{"compound": "LaY3Sb2Se2", "space_group": "Pm", "method": "r2SCAN", "average distance from La to its 6 nearest neighbors [Å]": 3.106, "average distance from Y to its 6 nearest neighbors [Å]": 3.021}